First-principles data

Formula & Space group & Functional & Result \\
\hline
monoclinic VCo$_{2}$Pt$_{6}$ & C2/m & r2SCAN & plasma frequency 3.90 eV; rms Fermi velocity 3.34 ×10⁵ m/s; resistivity times mean free path 12.1 ×10⁻¹⁶ Ω m²; lowest plasma frequency 3.48 eV; highest plasma frequency 4.13 eV; resistivity times mean free path along best axis 10.6 ×10⁻¹⁶ Ω m² \\
tetragonal ScHfFe$_{2}$ & P4/mmm & r2SCAN & plasma frequency 3.27 eV; rms Fermi velocity 2.99 ×10⁵ m/s; resistivity times mean free path 14.8 ×10⁻¹⁶ Ω m²; lowest plasma frequency 3.13 eV; highest plasma frequency 3.54 eV; resistivity times mean free path along best axis 12.2 ×10⁻¹⁶ Ω m² \\
BaAu2In2 & I4/mmm & r2SCAN & plasma frequency 5.21 eV; rms Fermi velocity 6.74 ×10⁵ m/s; resistivity times mean free path 13.3 ×10⁻¹⁶ Ω m²; lowest plasma frequency 4.24 eV; highest plasma frequency 5.63 eV; resistivity times mean free path along best axis 11.2 ×10⁻¹⁶ Ω m² \\
tetragonal Ba$_{2}$LaF$_{8}$ & I4/mmm & r2SCAN & plasma frequency 0.46 eV; rms Fermi velocity 0.49 ×10⁵ m/s; resistivity times mean free path 126 ×10⁻¹⁶ Ω m²; lowest plasma frequency 0.26 eV; highest plasma frequency 0.53 eV; resistivity times mean free path along best axis 94.1 ×10⁻¹⁶ Ω m² \\
orthorhombic ordered Ba$_{0.375}$Sr$_{0.125}$Ca$_{0.5}$ & Pmn2$_{1}$ & r2SCAN & plasma frequency 0.99 eV; rms Fermi velocity 2.37 ×10⁵ m/s; resistivity times mean free path 134 ×10⁻¹⁶ Ω m²; lowest plasma frequency 0.70 eV; highest plasma frequency 1.35 eV; resistivity times mean free path along best axis 80.2 ×10⁻¹⁶ Ω m² \\
rhombohedral SrRhZnGa & R3m & r2SCAN & plasma frequency 5.05 eV; rms Fermi velocity 7.09 ×10⁵ m/s; resistivity times mean free path 14.9 ×10⁻¹⁶ Ω m²; lowest plasma frequency 2.52 eV; highest plasma frequency 5.93 eV; resistivity times mean free path along best axis 11.4 ×10⁻¹⁶ Ω m² \\
TaFeB4 & P6/mmm & r2SCAN & plasma frequency 2.66 eV; rms Fermi velocity 3.44 ×10⁵ m/s; resistivity times mean free path 26.2 ×10⁻¹⁶ Ω m²; lowest plasma frequency 2.63 eV; highest plasma frequency 2.71 eV; resistivity times mean free path along best axis 25.5 ×10⁻¹⁶ Ω m² \\
tetragonal Zr$_{2}$Co$_{2}$Zn & P4/mbm & r2SCAN & plasma frequency 2.57 eV; rms Fermi velocity 2.68 ×10⁵ m/s; resistivity times mean free path 21.3 ×10⁻¹⁶ Ω m²; lowest plasma frequency 2.32 eV; highest plasma frequency 2.99 eV; resistivity times mean free path along best axis 16.6 ×10⁻¹⁶ Ω m² \\
MnSn3 & P-1 & r2SCAN & plasma frequency 3.69 eV; rms Fermi velocity 5.09 ×10⁵ m/s; resistivity times mean free path 20.0 ×10⁻¹⁶ Ω m²; lowest plasma frequency 2.61 eV; highest plasma frequency 4.45 eV; resistivity times mean free path along best axis 14.2 ×10⁻¹⁶ Ω m² \\
cubic LaPt$_{4}$Sn$_{12}$ & Im$\bar{3}$ & r2SCAN & plasma frequency 3.29 eV; rms Fermi velocity 4.58 ×10⁵ m/s; resistivity times mean free path 23.0 ×10⁻¹⁶ Ω m² \\
tetragonal NbFe$_{4}$P$_{2}$ & P4$_{2}$/mnm & r2SCAN & plasma frequency 2.76 eV; rms Fermi velocity 2.56 ×10⁵ m/s; resistivity times mean free path 18.7 ×10⁻¹⁶ Ω m²; lowest plasma frequency 2.58 eV; highest plasma frequency 3.09 eV; resistivity times mean free path along best axis 13.6 ×10⁻¹⁶ Ω m² \\
hexagonal La$_{2}$IrPdP$_{2}$ & P$\bar{6}$m2 & r2SCAN & plasma frequency 3.43 eV; rms Fermi velocity 5.30 ×10⁵ m/s; resistivity times mean free path 24.4 ×10⁻¹⁶ Ω m²; lowest plasma frequency 1.16 eV; highest plasma frequency 4.12 eV; resistivity times mean free path along best axis 17.2 ×10⁻¹⁶ Ω m² \\